Calculations on Na on Mg's site next to interstitial H in MgO (Fm-3m) (charge -1, spin 1/2, about C3v symmetry, nucleus: Mg with 6 O at 2.05 to 2.14 Å, 3.45 Å from the atom with the most spin, mean of 6 alike) with PBEsol on HSE06 geometries (remark: this charge is never the stable one; the isotropic part lacks core polarization) yield an isotropic HFCC of magnesium-25 of -0.78 MHz and a ²⁵Mg axial hyperfine parameter b (A∥ = a + 2b) of -0.13 MHz. Calculations on the reaction O-AlMeCl* + O3 → O-AlCl(OOOMe)* (oxidant's insertion; following O-H* + AlMe2Cl → O-AlMeCl* + CH4; the grafted Al is bonded to one O and two OH of the surface) on α-Al2O3(0001), hydroxylated, 15.3 bridging OH groups/nm² (surface cell area 1.37 nm²) with transition-state theory on r²SCAN+rVV10 (remark: not checked against measurements; a barrierless path may exist; a higher saddle may lie on the way; its electronic state is in doubt; one determinant describes ozone poorly; the saddle covers only a later part of the step) yield a decadic logarithm of the kinetic constant in 1/s from the starting configuration of the reaction path at 100 °C of 9.8, a decadic logarithm of the kinetic constant in 1/s from the starting configuration of the reaction path at 200 °C of 10.2, a decadic logarithm of the kinetic constant in 1/s from the starting configuration of the reaction path at 300 °C of 10.4 and a decadic logarithm of the kinetic constant in 1/s from the starting configuration of the reaction path at 400 °C of 10.6.